DFT results

a-InGaZnO4 model prepared by cooling at 270 K/ps, O atom (bonded to 1 In and 3 Zn; 2.80 Å from the defect) at an O vacancy holding two H (charge 0; as two H on metals; the missing O was bonded to 2 In and 2 Zn; nearest metals Zn at 1.8 Å, Zn at 2.0 Å, In at 2.2 Å, Ga at 3.4 Å and Ga at 3.5 Å) / DFT (r2SCAN) (remark: such values missed their lab check; a learned potential made the glass; includes a lasting rearrangement of the glass; the sign means little, as η is near 1) / C_Q(¹⁷O) -1.20 MHz / asymmetry parameter of the nuclear quadrupole interaction 0.97